Computed values

Q: What does transition-state theory on rev-vdW-DF2//r²SCAN+rVV10 give for the reaction O-H* + HfCl4 → O-HfCl3* + HCl at a full inhibitor layer of octylphosphonic acid (bound by OctPO3H2 + OH* → PC8H18O3* + H2O; 4.1 per nm²), less one molecule per cell, on a-SiO$_2$ (4.1 OH/nm²) (1.45 nm² cell, gas at 10 Pa) (remark: not checked against measurements; from a constrained structure, not a true saddle; one patch of a glass that a learned potential made; the reference layer relaxed to a lower form; the slab has a lower form; the top may be a constrained point on the way into the layer; with estimated vibrations)?
A: The log10 of the rate constant of the reaction from the adsorbed state in s⁻¹ (250 °C) is 8.0.

Task: estimate the transition-state theory on optB88-vdW//r²SCAN+rVV10 result for the reaction Ru(tmm)(CO)3 → Ru(tmm)(CO)2* + CO* (Ru(tmm)(CO)3 = tricarbonyl(trimethylenemethane)ruthenium) at a full inhibitor layer of benzenethiol (bound by PhSH → C6H5S* + ½ H2; 5.4 per nm²), less one molecule per cell, on clean Cu(111) (1.48 nm² cell, gas at 10 Pa) (remark: not checked against measurements; a higher saddle may lie on the way; a lower path may exist; the inhibitors move aside, over an unknown barrier; with estimated vibrations).
Answer: log10 of the rate constant of the reaction from the adsorbed state in s⁻¹ (250 °C) -27.1

Q: What does transition-state theory on optB88-vdW//r²SCAN+rVV10 give for the reaction O-H* + HfCp(OMe)3 → O-Hf(OMe)3* + CpH (HfCp(OMe)3 = (cyclopentadienyl)trimethoxohafnium) at a full inhibitor layer of acetic acid (bound by AcOH + OH* → C2H3O2* + H2O; 6.7 per nm²), less one molecule per cell, on a-HfO$_2$ (6.7 OH/nm²) (1.19 nm² cell, gas at 10 Pa) (remark: not checked against measurements; a surface atom is drawn up, over an unknown barrier; an unconfirmed saddle; one patch of a glass that a learned potential made; with estimated vibrations)?
A: The log10 of the rate constant of the reaction from the adsorbed state in s⁻¹ (250 °C) is -5.6.

Task: estimate the transition-state theory on optB88-vdW//r²SCAN+rVV10 result for the reaction Y(MeCp)3 → Y(MeCp)2* + MeCp* (Y(MeCp)3 = tris(methylcyclopentadienyl)yttrium) at a full inhibitor layer of aniline (bound by aniline → C6H6N* + ½ H2; 4.5 per nm²), less one molecule per cell, on bare TiN(100) surface (1.78 nm² cell, gas at 10 Pa) (remark: not checked against measurements; a surface atom is drawn up, over an unknown barrier; from a constrained structure, not a true saddle; with estimated vibrations).
Answer: log10 of the rate constant of the reaction from the adsorbed state in s⁻¹ (250 °C) -56.3